Ga4TeSe3 in P3m1, Va(Ga)^{0} center (site 1 of 4), 32-atom cell, from the pure elements by PET-OMat-S (machine-learned potential) (remark: doubtful: it includes the strain energy of another functional's geometry) → E_f 2.10 eV
Zn2HgCdS4 in P3m1, Va(S)^{0} center (next to 3 Hg and 1 Zn), under +2.4% of biaxial strain in the (0001) plane, 32-atom cell, from the pure elements by AM05 (remark: doubtful: it includes the strain energy of another functional's geometry) → E_f 1.71 eV
ZrMo2 in I41/amd, neutral Zr-on-Mo antisite, under -0.8% of biaxial strain in the (001) plane, 24-atom cell, Zr-rich by optB88-vdW (remark: doubtful: it includes the strain energy of another functional's geometry) → E_f 0.71 eV
InGa5N6 in P3m1, Va(N)^{0} center (site 2 of 6), 48-atom cell, from the pure elements by r²SCAN+D4 → E_f 1.69 eV
Sn5SiGe6 in P31m, Va(Sn)^{0} center (site 2 of 2), 36-atom cell, from the pure elements by GGA-PBEsol (remark: doubtful) → E_f 1.67 eV
palladium disulfide, Va(S)^{0} center in a sheet, 24-atom cell, S-rich by r²SCAN → E_f 2.22 eV
NiPdSi2 in Pmn21, Va(Si)^{0} center (site 1 of 2), 32-atom cell, from the pure elements by GGA-PBE (remark: doubtful: it includes the strain energy of another functional's geometry) → E_f 1.00 eV
TiReSi in P-62m, neutral Si vacancy (6-fold site), 27-atom cell, from the pure elements by GGA-PBE → E_f 4.25 eV
rock-salt TaC in Fm-3m, neutral O interstitial, 32-atom cell, Ta-rich by MACE-MPA-0 (machine-learned potential) → E_f 2.45 eV
zincblende boron monophosphide, P(B)^{0} center, 54-atom cell, P-rich by PBE+D3(BJ) (remark: doubtful: it includes the strain energy of another functional's geometry) → E_f 2.37 eV
Ga2TeSe in P-6m2, Va(Te)^{0} center, 32-atom cell, from the pure elements by PET-OMAD-S+D3(BJ) (machine-learned potential) → E_f 2.06 eV
beta-cristobalite silicon dioxide in I-42d, Va(Si)^{0} center, 24-atom cell, O-rich by r²SCAN → E_f 7.30 eV
Zr3Mg2O8 in P63mc, Zr(Mg)^{0} center (4-fold site), 26-atom cell, from the pure elements by MACE-MPA-0 (machine-learned potential) → E_f -0.25 eV
LiBiF6 in R-3, neutral Li vacancy, 32-atom cell, from the pure elements by GGA-PBE → E_f 7.66 eV
VW3S8 in Pmm2, neutral vanadium on the W site (site 2 of 3), 24-atom cell, from the pure elements by r²SCAN (remark: doubtful: it includes the strain energy of another functional's geometry) → E_f -0.17 eV
Ga4C3 in R-3m, Va(C)^{0} center (4-fold site), 28-atom cell, C-rich by PET-MAD-S 1.6 (machine-learned potential) → E_f 0.57 eV
Cr4TaHfN6 in P3m1, Hf(Ta)^{0} center, 48-atom cell, from the pure elements by MACE-MPA-0 (machine-learned potential) (remark: not the ground state) → E_f -0.60 eV
Zn3CdMgSe5 in Imm2, Cd(Zn)^{0} center (site 2 of 3), 30-atom cell, from the pure elements by r²SCAN → E_f 0.22 eV
SnGeO4 in Cmmm, neutral Ge vacancy, 24-atom cell, from the pure elements by GGA-PBE → E_f 10.89 eV
TiHf2C3 in I4/mmm, Va(C)^{0} center (next to 2 Hf and 4 Ti), 30-atom cell, from the pure elements by GGA-PBEsol → E_f 0.65 eV
CuO in P42/mmc, neutral Cu vacancy, 32-atom cell, O-rich by GGA-PBE → E_f 0.09 eV
Mo4ZrHf in F-43m, Hf(Mo)^{0} center, 24-atom cell, from the pure elements by GGA-PBE → E_f 0.60 eV
ZnCd2MgO4 in Pm, Va(O)^{0} center (next to 3 Cd and 1 Mg), 32-atom cell, from the pure elements by GGA-PBE (remark: doubtful: it includes the strain energy of another functional's geometry) → E_f 2.39 eV
Ge2SiN4 in Cc, Va(Si)^{0} center, 28-atom cell, from the pure elements by SevenNet-l3i5 (machine-learned potential) → E_f 10.24 eV
NbTaCN in P3m1, Va(N)^{0} center, 36-atom cell, from the pure elements by GGA-PBEsol → E_f 3.65 eV
MgCr2O4 in I41/amd, neutral O vacancy, 28-atom cell, from the pure elements by GGA-PBEsol → E_f 5.14 eV
AlIn5As6 in Cm, Al(i)^{0} center, 36-atom cell, from the pure elements by GGA-PBEsol → E_f 2.47 eV
2H-molybdenum(IV) telluride in P63/mmc, Mo(Te)^{0} center, under +1% of biaxial strain in the (0001) plane, 24-atom cell, Mo-rich by LDA (remark: doubtful: it includes the strain energy of another functional's geometry) → E_f 4.10 eV
TaMoTe4 in P-6m2, neutral Mo-on-Te antisite (next to 3 Mo), 24-atom cell, from the pure elements by rev-vdW-DF2 → E_f 4.01 eV
lithium chloride in Immm, Cl(i)^{0} center, under +1.5% of biaxial strain in the (110) plane, 54-atom cell, Cl-rich by GGA-PBEsol (remark: doubtful) → E_f 2.24 eV
niobium metal, Va(Nb)^{0} center, 32-atom cell, from the pure elements by SevenNet-0 (machine-learned potential) → E_f 2.82 eV; vs measured: Nb (Im-3m): vacancy formation energy 2.6 eV (monovacancy formation enthalpy, positron annihilation)
Pt2GeSi in Pmma, neutral Si-on-Pt antisite (next to 2 Ge and 4 Si), 32-atom cell, from the pure elements by PET-OMat-S (machine-learned potential) → E_f 2.79 eV